Computed values

Q: What does rev-vdW-DF2 give for ordered Si0.125Ge0.875 (Amm2, No. 38)?
A: The mean atomic volume is 23.4 Å^3/atom.

Task: estimate the WC result for CoNiSi (F-43m).
Answer: density of states within about 0.2 eV of the Fermi energy 1.609 states/eV per atom, ⟨v_F⟩ 1.919 10⁵ m/s, spin polarization near the Fermi level -67.59 % and maximum site-projected spin moment 1.328 μ_B

Task: estimate the LAK result for ordered Ga0.5Al0.5As0.5Sb0.5 (Pm, No. 6).
Answer: m_h* (harmonic average over directions) 0.174 m_e

Task: estimate the PBE result for FeAgC2O6 (R-3, No. 148) (-2% uniaxial strain parallel to [0001]) (remark: not the ground state; without LO-TO splitting).
Answer: highest optical phonon frequency at Γ 1325 cm⁻¹